DFT results

## ordered CdS0.5Se0.5 in P-4m2, under biaxial strain of +3% in the (001) plane
vdW-DF-cx results
volume: 27.5 Å³ per atom

## CdZn2S3 in P3m1, under biaxial strain of -2.4% in the (0001) plane
PBE0 results
calculated band gap: 3.08 eV

## ordered Ge0.5Si0.5C in P-6m2, under 8 GPa
optB88-vdW results
volume: 13.3 Å³ per atom

## TaW4CN4 in P-6m2, under biaxial strain of +1% in the (0001) plane
revPBE results
remark: doubtful: the k-mesh, or the interpolation on it, may be too coarse
density of states within about 0.2 eV of the Fermi level: 0.397 states/eV per atom

## Cu2ScAlO4 in P-3m1
HSE06 hybrid DFT results
calculated band gap: 3.42 eV

## Pb2HfGeN4 in Cm
WC results
calculated band gap: 1.77 eV

## Ga4Al2SbAs5 in P3m1
DFT (PBEsol) results
density: 4.831 g/cm³
mean distance to the nearest neighbour: 2.474 Å
lattice constant a: 4.052 Å
lattice constant c: 20.05 Å
mean distance from the Sb site to its 4 nearest neighbours: 2.584 Å

## ThO2 in Fm-3m, +1% biaxial strain in the (001) plane
DFT (PBEsol) results
remark: doubtful
mean electron effective mass: 1.42 electron masses